Simulation summary

Crystal  Space group  System  Method  Remark  Result
HfPt4S2Se8  P-3m1, No. 164  -  rVV10  -  mean density of states in a window of roughly ±0.4 eV centred on EF 0.241 states/eV per atom
Fr3IrF6(110) surface  Fm-3m, No. 225  13.6 Å slab  r2SCAN+D3(BJ)  doubtful: the cells may differ in a second way, such as a distortion that only some of them made, so their differences needn't come from the stated change  theoretical direct band gap 2.299 eV
hexagonal MnCoGe  -  aluminum dopant on a germanium site, substitution level 1/12  DFT (r2SCAN)  -  a-axis lattice constant 4.066 Å; unit cell dimension c 5.326 Å; average distance from the dopant site to its 11 nearest neighbors 2.612 Å; change in average atomic volume -0.104 %
BaAuAl2Ge  I4mm, No. 107  -  DFT (r2SCAN)  -  enthalpy of formation -0.61 eV/atom
CdAlAsSe  R3m, No. 160  -  OFR2  -  mean atomic volume 25.1 Å3/atom
CaMgP  I4/mmm, No. 139  zinc dopant on a magnesium site, substitution level 1/10  DFT (r2SCAN)  -  a-axis lattice constant 4.111 Å; unit cell dimension c 14.96 Å; average distance from the dopant site to its 8 nearest neighbors 2.853 Å; change in average atomic volume -0.689 %
CrAsTe(001) surface  P2_13, No. 198  12.5 Å slab  PBEsol+DMFT  -  theoretical VBM–CBM gap 0.34 eV
IrSn2  Fm-3m  -  DFT (PBEsol)  -  mean density of states in a window of roughly ±0.4 eV centred on EF 0.448 states/eV per atom
Fe3CoPtNi3  Fmmm, No. 69  neutral iron on the nickel site (site 3 of 3), pure-element reservoirs, 32-atom supercell  hybrid DFT (HSE06)  doubtful: it includes the strain energy of another functional's geometry  defect formation enthalpy ΔHf 0.67 eV
RbSb2Se4(110) surface  P-1, No. 2  10.6 Å slab  hybrid DFT (HSE06)  -  theoretical direct band gap 2.126 eV
CaPtZn3(110) surface  Cmcm, No. 63  20.5 Å slab  DFT (r2SCAN)  -  surface energy σ 1.03 J/m²
AcCuF6(11-20) surface  R-3m, No. 166  7.1 Å slab  DFT (PBEsol)  -  surface energy σ 0.31 J/m²
ordered Sc0.125In0.75Ga0.125N  C2/m, No. 12  neutral interstitial nitrogen, supercell size: 32 atoms  BEEF-vdW  -  theoretical ε(lowest unoccupied) − ε(highest occupied) 0.102 eV
wolframite-type scandium tantalate(110) surface  -  3.7 Å slab  DFT (PBEsol)  -  surface energy σ 1.11 J/m²
Pd2Sn3(0001) surface  P6_3/mmc, No. 194  19.5 Å slab  HISS  -  theoretical VBM–CBM gap 0.00 eV
CaMnF6  Fm-3m, No. 225  iron dopant on a manganese site, substitution level 1/4  DFT (r2SCAN)  -  total magnetic moment per cell 13 Bohr magnetons; maximum atom-resolved spin moment 3.493 Bohr magnetons